First-principles data

Within LAK on r2SCAN geometries, an In atom (bonded to 6 O; 3.28 Å from the defect) at an O vacancy holding two H (charge +2; as one H on metal and a hydroxyl; the missing O was bonded to 1 In, 1 Ga and 2 Zn; nearest metals Ga at 1.8 Å, Zn at 2.1 Å, In at 2.3 Å, Zn at 2.5 Å and Zn at 3.3 Å) in a-InGaZnO4 cooled at a rate of 270 × 10¹² K/s (remark: such values missed their lab check, which had only other elements; a learned potential made the glass) is found to have a quadrupole coupling C_Q of ¹¹⁵In of -146 MHz.